Calculated properties

DLPNO-CCSD(T)/CBS//B3LYP-D4 plus ωB97M-V/SMD solvation run on the aqueous oxidation of the Si-H bond of SiF3-H by H2O2, 3 further explicit waters, etchant at 1 mol/L, multistep oxidation (remark: this method missed its lab check) finished: Gibbs energy of the reactant complex relative to the separated reactants (25 °C) = 35.9 kJ/mol, Gibbs energy of the intermediate relative to the separated reactants (adduct, 25 °C) = 40.8 kJ/mol, Gibbs energy of the second transition state relative to the separated reactants (H-O forms, Si-H breaks, O-O breaks and H transfer, 25 °C) = 79.4 kJ/mol, Gibbs energy of the product complex relative to the separated reactants (25 °C) = -430.7 kJ/mol
rev-vdW-DF2 run on NO* on Mo(110), in-plane cell area 1.12 nm² finished: mean adsorption energy per adsorbate (negative if bound) (14.3 per nm²) = -2.64 eV, mean adsorption energy per adsorbate (negative if bound) (17.8 per nm²) = -2.14 eV
scalar-relativistic r2SCAN run on an isolated pair of neutral Lu and Tl atoms, lowest electronic state found, relative to the separate atoms (remark: not checked against measurements) finished: interaction energy (1 Å apart) = 318.5 eV, interaction energy (1.1 Å apart) = 202.6 eV
r²SCAN run on ZB GaAs, O replacing As paired with the H interstitial, in the q = +2 charge state (remark: such values missed their lab check, which had only other elements; one k-point can split like atoms by about 0.3 eV) finished: initial-state Ga 2p binding-energy shift from the perfect crystal (mean over 2 atoms 2.2 Å from the defect's centre) = 0.91 eV, initial-state Ga 2p binding-energy shift from the perfect crystal (one atom 3.0 Å from the defect's centre) = 1.07 eV, initial-state Ga 2p binding-energy shift from the perfect crystal (one atom 3.8 Å from the defect's centre) = 1.09 eV, initial-state Ga 2p binding-energy shift from the perfect crystal (one atom 3.9 Å from the defect's centre) = 0.31 eV, initial-state Ga 2p binding-energy shift from the perfect crystal (mean over 2 atoms 4.0 Å from the defect's centre) = 0.44 eV
HSE run on O vacancy near the interface of amorphous Al₂O₃ on bixbyite In₂O₃(001), 0.0 Å into the bixbyite In2O3 from interface 1, at a site bonded to 1 Al + 2 In (remark: one site in one model; a metastable level; not converged with the cell's size; this method missed its lab check) finished: transition level above valence band of bixbyite In2O3 (+1/0) = 1.95 eV, transition level below conduction band of bixbyite In2O3 (+1/0) = 0.65 eV, transition level above valence band of amorphous Al2O3 (+1/0) = 2.12 eV, transition level below conduction band of amorphous Al2O3 (+1/0) = 3.32 eV
B3LYP-D4/C-PCM run on first intermediate in the aqueous cleavage of the Si-O bond of Si(CH2NH2)(OH)2-OSiH3 (a cluster model of a low-k film or a silane's monolayer) by HF with H3O⁺, 3 further explicit waters, etchant at 1 mol/L, its parts already together, associative path; at this point: adduct finished: Si-O distance (bond to the leaving group) = 1.666 Å, Si-F distance (new bond) = 1.771 Å, angle between the new bond and the bond to the leaving group = 90 degrees
LDA run on wurtzite AlN with Lu on 16.7% of the cation sites, (0001) film at -1% biaxial strain, one quasi-random Al40Lu8N48 cell (remark: the same calculation in r2SCAN+rVV10 missed its lab check) finished: optical permittivity perpendicular to c = 4.96, optical permittivity along c = 5.17
ωB97M-V//ωB97X-D3(BJ) run on gas-phase dissociation GeH2(tBu) → GeH2 + tBu (remark: not checked against measurements) finished: bond dissociation energy at 0 K = 1.73 eV
DD-RSH-CAM run on m-ZrO₂, F replacing O, 4e Wyckoff site with mixed coordination by zirconium (3) and oxygen (1), ⟨d⟩ = 2.21 Å over all neighbours finished: distance from the F atom to its nearest neighbour, Zr (charge +1) = 2.17 Å, displacement of the F atom from the lattice site (charge +1) = 0.07 Å, distance from the F atom to its nearest neighbour, Zr (charge 0) = 2.13 Å, displacement of the F atom from the lattice site (charge 0) = 0.11 Å
GGA-PBEsol run on chromium-doped AlN, hexagonal BN-like polymorph with planarity enforced, 41.7% cation-site doping, no applied stress, one SQS realization with cell contents Al₂₈Cr₂₀N₄₈ (remark: not checked against measurements; an electronic state is unsure; a structure has almost no gap, so the k-mesh may be too coarse; sensitive to the k-mesh or electronic state) finished: energy relative to the wurtzite phase = 2.1 meV per formula unit
r²SCAN run on Nb (Im-3m), Co migration by the vacancy mechanism, on Nb's site, paired with a vacancy of Nb (remark: this method missed its lab check on differences between solutes) finished: activation energy of diffusion with equilibrium vacancies = 3.94 eV, activation energy of diffusion at a fixed vacancy concentration = 1.15 eV
rev-vdW-DF2 run on bare Cu(100) surface, ordered monolayer of the alkyne C20H38 (R-C≡CH → RCC* + ½ H2, R = octadecyl), areal density 4.51 nm⁻², 2-molecule supercell (remark: this kind of calculation missed its lab check; such tilts were far too large) finished: mean tilt of the tails from the surface normal = 39 degrees